Simulation summary

## InGaPAs(112̄0) (space group P3m1, trigonal), 6.2 Å thick film
DFT (PBE) results
mean distance to the nearest neighbour: 2.438 Å
distance between the film's outermost nuclei: 4.580 Å
shortest distance between two atoms: 2.326 Å

## InTe (space group C2/m), (010) surface, 8.9 Å film
DFT (PBEsol) results
mean distance to the nearest neighbour: 2.828 Å
distance between the film's outermost nuclei: 9.830 Å
shortest distance between two atoms: 2.804 Å

## TiAl₄, (100) film, approximately 11 Å thick, {210} in cubic notation, with silver replacing the outermost aluminum
DFT (PBE) results
mean distance to the nearest neighbour: 2.680 Å
height between the outermost atoms: 9.394 Å
distance from a replaced site to the nearest atom of the rest of the film: 2.659 Å

## CdInAlO₄(112̄0) (space group R3m, rhombohedral), 6.7 Å thick film
DFT (PBE) results
mean distance to the nearest neighbour: 1.977 Å
distance between the film's outermost nuclei: 5.762 Å
shortest distance between two atoms: 1.789 Å

## PbSnOF₂(100) (space group Pmmn, orthorhombic), 8.0 Å thick film
DFT (PBEsol) results
mean distance to the nearest neighbour: 2.231 Å
distance between the film's outermost nuclei: 7.332 Å
shortest distance between two atoms: 2.101 Å

## LuScPCl(112̄0) (space group R3m, rhombohedral), 3.8 Å thick film
DFT (PBEsol) results
mean distance to the nearest neighbour: 2.516 Å
distance between the film's outermost nuclei: 2.752 Å
shortest distance between two atoms: 2.480 Å

## PbGeCSi (space group R3m), (11-20) surface, 3.8 Å film
DFT (PBEsol) results
mean distance to the nearest neighbour: 2.038 Å
distance between the film's outermost nuclei: 2.924 Å
shortest distance between two atoms: 1.784 Å

## NiCuAl₂(110) (space group P4/mmm, tetragonal), 8.2 Å thick film
DFT (PBEsol) results
mean distance to the nearest neighbour: 2.462 Å
distance between the film's outermost nuclei: 6.319 Å
shortest distance between two atoms: 2.384 Å

## GaSe(112̄0) (space group P6₃/mmc, hexagonal), 3.8 Å thick film
DFT (PBE) results
mean distance to the nearest neighbour: 2.641 Å
distance between the film's outermost nuclei: 2.345 Å
shortest distance between two atoms: 2.641 Å

## Ti₃MoN₂(100) (space group Imm2, orthorhombic), 8.3 Å thick film
DFT (PBE) results
mean distance to the nearest neighbour: 2.023 Å
distance between the film's outermost nuclei: 6.617 Å
shortest distance between two atoms: 1.986 Å

## ordered In₀.₅Ga₀.₅S (space group P6₃mc, hexagonal), sheet, 2L
PBE+D3(BJ) results
mean distance to the nearest neighbour: 2.446 Å
height between the outermost atoms: 12.90 Å
mean spacing of the layers: 7.952 Å

## CdCl₂ (space group R3̄m, rhombohedral), sheet, 4L
PBE+D3(BJ) results
mean distance to the nearest neighbour: 2.657 Å
height between the outermost atoms: 20.52 Å
mean spacing of the layers: 5.871 Å

## PbSnSSe (space group R3m), (11-20) surface, 4.2 Å film
DFT (PBEsol) results
mean distance to the nearest neighbour: 2.665 Å
distance between the film's outermost nuclei: 2.097 Å
shortest distance between two atoms: 2.605 Å

## orthorhombic GeS (space group Pnma), sheet, 1 layer
rev-vdW-DF2 results
mean distance to the nearest neighbour: 2.415 Å
height between the outermost atoms: 2.592 Å
lattice constant a: 3.672 Å
lattice constant b: 4.328 Å

## TaWC(112̄0) (space group P3m1, trigonal), 7.7 Å thick film
DFT (PBEsol) results
mean distance to the nearest neighbour: 2.091 Å
distance between the film's outermost nuclei: 6.187 Å
shortest distance between two atoms: 2.035 Å

## ordered Mg₀.₅Zn₀.₅Te(112̄0) (space group P3m1, trigonal), 4.4 Å thick film
DFT (PBEsol) results
mean distance to the nearest neighbour: 2.606 Å
distance between the film's outermost nuclei: 2.871 Å
shortest distance between two atoms: 2.562 Å

## In₂SnSiO₇(010) (space group Cm, monoclinic), 4.4 Å thick film
DFT (PBEsol) results
mean distance to the nearest neighbour: 1.849 Å
distance between the film's outermost nuclei: 3.600 Å
shortest distance between two atoms: 1.614 Å

## W6C5 (space group C2/m), (010) surface, 4.6 Å film
DFT (PBEsol) results
mean distance to the nearest neighbour: 2.122 Å
distance between the film's outermost nuclei: 3.122 Å
shortest distance between two atoms: 2.089 Å

## TiTaNb₂C₄(110) (space group P4mm, tetragonal), 6.6 Å thick film
r2SCAN meta-GGA results
mean distance to the nearest neighbour: 2.136 Å
distance between the film's outermost nuclei: 4.612 Å
shortest distance between two atoms: 2.074 Å

## 1T-PtSSe, sheet, 5L
PBE+D3(BJ) results
mean distance to the nearest neighbour: 2.448 Å
height between the outermost atoms: 21.58 Å
mean spacing of the layers: 4.764 Å

## NbWMo(010) (space group Fmm2, orthorhombic), 11.3 Å thick film
DFT (PBEsol) results
mean distance to the nearest neighbour: 2.704 Å
distance between the film's outermost nuclei: 9.070 Å
shortest distance between two atoms: 2.669 Å

## ilmenite-type MnNiO₃(0001), 4.6 Å thick film
DFT (PBE) results
remark: not the ground state
mean distance to the nearest neighbour: 1.851 Å
distance between the film's outermost nuclei: 2.986 Å
shortest distance between two atoms: 1.836 Å

## PtNiGeSi(010) (space group P2₁/m, monoclinic), 7.0 Å thick film
DFT (PBEsol) results
mean distance to the nearest neighbour: 2.304 Å
distance between the film's outermost nuclei: 5.485 Å
shortest distance between two atoms: 2.240 Å

## L10 PdHg(110), 8.5 Å thick film
DFT-LDA results
mean distance to the nearest neighbour: 2.758 Å
distance between the film's outermost nuclei: 6.620 Å
shortest distance between two atoms: 2.707 Å

## delta-AuSn(112̄0) (space group P6₃/mmc, hexagonal), 4.3 Å thick film
DFT (PBEsol) results
mean distance to the nearest neighbour: 2.733 Å
distance between the film's outermost nuclei: 2.840 Å

## ordered In₀.₇₅Ga₀.₂₅Te(100) (space group I4̄2m, tetragonal), 12.3 Å thick film
DFT-LDA results
mean distance to the nearest neighbour: 2.829 Å
distance between the film's outermost nuclei: 11.09 Å
shortest distance between two atoms: 2.602 Å

## HfSSe (space group P3m1), sheet, 3 layers
PBE+D3(BJ) results
mean distance to the nearest neighbour: 2.581 Å
height between the outermost atoms: 14.91 Å
mean spacing of the layers: 5.939 Å

## As2Se3 (space group R-3m), sheet, 3 layers
PBE+D3(BJ) results
mean distance to the nearest neighbour: 2.657 Å
height between the outermost atoms: 24.61 Å
mean spacing of the layers: 9.093 Å

## Tl2CdGeTe4 (space group I-42m), (100) surface, 4.2 Å film
r2SCAN meta-GGA results
mean distance to the nearest neighbour: 2.883 Å
distance between the film's outermost nuclei: 2.871 Å
shortest distance between two atoms: 2.619 Å

## Ga3As2Sb (space group P3m1), (11-20) surface, 4.2 Å film
DFT (PBE) results
mean distance to the nearest neighbour: 2.481 Å
distance between the film's outermost nuclei: 2.976 Å
shortest distance between two atoms: 2.444 Å

## β-LiGaO₂(010), 9.6 Å thick film
r2SCAN meta-GGA results
mean distance to the nearest neighbour: 1.840 Å
distance between the film's outermost nuclei: 8.129 Å
shortest distance between two atoms: 1.738 Å

## CuAuSn(001) (space group I4/mmm, tetragonal), 6.5 Å thick film
DFT (PBE) results
mean distance to the nearest neighbour: 2.742 Å
distance between the film's outermost nuclei: 3.907 Å
shortest distance between two atoms: 2.686 Å